Within rev-vdW-DF2, a single adsorbed Na atom on θ-TaN(0001) bearing a full NH layer at the next N positions (remark: an idealized termination) is found to have a shortest distance to an H atom at the transition state of the lowest-barrier hop of 2.20 Å, an elevation above the unadsorbed surface's outermost atom at the activated state of the easiest hop of 0.75 Å, a Bader charge at the transition state of the lowest-barrier hop of 0.81 e and a size of the adatom's Hirshfeld spin moment at the activated state of the easiest hop of 0.00 μ_B.
an adsorbed Ge monomer on Si(100)-(2×1) with one H at each end of every surface dimer was studied in r²SCAN+rVV10, where its shortest distance to an H atom at the transition state of the lowest-barrier hop equals 1.75 Å, its elevation above the unadsorbed surface's outermost atom at the activated state of the easiest hop equals 0.22 Å, its Bader charge at the transition state of the lowest-barrier hop equals 0.13 e and its size of the adatom's Hirshfeld spin moment at the activated state of the easiest hop equals 0.00 μ_B.
Within r²SCAN+rVV10, an isolated In adatom on fully H-terminated diamond(111), one H per top C atom is found to have a shortest distance to an H atom at the most stable adsorption site of 2.75 Å, a vertical distance above the outermost atom of the clean surface, at the minimum-energy site of 2.40 Å, a q_Bader at the most stable adsorption site of 0.03 e and a size of the adatom's Hirshfeld spin moment at its lowest-energy binding site of 0.83 μ_B.